{"formula": "perovskite-phase CaTiO3", "case": "space group Pnma, zero stress, pseudocubic axes with a ≤ b ≤ c", "xc": "GGA-PBEsol", "remark": "the same calculation in r2SCAN+rVV10 missed its lab check; the soft mode is very sensitive to the pseudopotentials; its symmetry isn't settled", "soft-mode frequency along the a axis [cm⁻¹]": 55, "soft-mode frequency along the b axis [cm⁻¹]": 8, "soft-mode frequency ωs in the c direction [cm⁻¹]": 8, "soft-mode dielectric strength normalised to the sum over all polar phonons (E ∥ a)": 0.71, "b-axis soft-mode contribution normalized to the b-axis ionic dielectric constant": 0.98, "soft-mode share of the c-axis lattice permittivity": 0.98}
{"formula": "anatase TiO2 supercell of 12 formula units with 1 Ti replaced by Ca and 1 O vacancy", "case": "lowest-energy ordering found, mechanically free, monoclinic Cm, ideal anatase axes chosen so that a ≤ b", "xc": "r2SCAN+rVV10", "remark": "this method missed its lab check", "soft-mode frequency along the a axis [cm⁻¹]": 162, "soft-mode frequency along the b axis [cm⁻¹]": 89, "soft-mode frequency ωs in the c direction [cm⁻¹]": 315, "soft-mode dielectric strength normalised to the sum over all polar phonons (E ∥ a)": 0.12, "b-axis soft-mode contribution normalized to the b-axis ionic dielectric constant": 0.10, "soft-mode share of the c-axis lattice permittivity": 0.13}
{"formula": "rutile TiO2 with 1 Ti replaced by Al and 1 by Ta in a supercell of 8 formula units", "case": "(101) film strained to lattice-match RuO2, minimum-energy configuration among those sampled, P1 space group, ideal rutile coordinate system", "xc": "GGA-PBEsol", "remark": "the same calculation in r2SCAN+rVV10 missed its lab check; for one orientation of the dopants; r2SCAN+rVV10 missed a lab check of how strain shifts anatase's soft mode; undoped rutile TiO2 comes out much too soft", "soft-mode frequency along the a axis [cm⁻¹]": 68, "soft-mode frequency along the b axis [cm⁻¹]": 68, "soft-mode frequency ωs in the c direction [cm⁻¹]": 113, "soft-mode dielectric strength normalised to the sum over all polar phonons (E ∥ a)": 0.16, "b-axis soft-mode contribution normalized to the b-axis ionic dielectric constant": 0.13, "soft-mode share of the c-axis lattice permittivity": 0.12}
{"formula": "periodic (111) heterostructure of alternating SrTiO3 and LaScO3 perovskite layers", "case": "1 and 1 cation planes in turn, stress-free, space group Pc, pseudocubic axes a ≤ b ≤ c", "xc": "r2SCAN+rVV10", "remark": "this method missed its lab check; the cell is polar, so this may be a frozen ferroelectric's response; omits the quantum motion that keeps real SrTiO3 non-polar", "soft-mode frequency along the a axis [cm⁻¹]": 136, "soft-mode frequency along the b axis [cm⁻¹]": 162, "soft-mode frequency ωs in the c direction [cm⁻¹]": 162, "soft-mode dielectric strength normalised to the sum over all polar phonons (E ∥ a)": 0.17, "b-axis soft-mode contribution normalized to the b-axis ionic dielectric constant": 0.12, "soft-mode share of the c-axis lattice permittivity": 0.12}